Simulation summary

1. ferroelectric o-phase (Pca21) Hf0.5Zr0.5O2 (001) layer between two grounded O-terminated IrO2 (100) contacts, 10 cation planes thick, ordered alloy, rutile IrO2 strained to fit the film, abrupt single-domain model, polarization counted from cubic fluorite, at the interface that the polarization points away from: r²SCAN+rVV10 (remark: not checked against measurements; the film became distorted at an interface; the film reconstructed here) area-normalised count of contacts from film oxygen to electrode iridium 7.6 per nm², shortest contact distance between film O and electrode Ir atoms 1.86 angstrom, avg. contact length, film O to electrode Ir 1.95 angstrom, area-normalised count of contacts from film zirconium to electrode oxygen 5.0 per nm², shortest contact distance between film Zr and electrode O atoms 2.14 angstrom, avg. contact length, film Zr to electrode O 2.37 angstrom
2. short-circuited metal-insulator-metal stack of Ir(110), tetragonal P42/nmc ZrO2(100) and Ir(110), 8 cation planes thick, clamped to the polar phase's lattice, pseudocubic indices, fourfold axis in the plane along the polar phase's long axis, fcc Ir strained to fit the film, abrupt single-domain model, at the narrower of its two interfaces: r²SCAN+rVV10 (remark: not checked against measurements; the film reconstructed here) area-normalised count of contacts from film oxygen to electrode iridium 7.5 per nm², shortest contact distance between film O and electrode Ir atoms 1.99 angstrom, avg. contact length, film O to electrode Ir 2.02 angstrom, area-normalised count of contacts from film zirconium to electrode iridium 18.8 per nm², shortest contact distance between film Zr and electrode Ir atoms 2.86 angstrom, avg. contact length, film Zr to electrode Ir 3.24 angstrom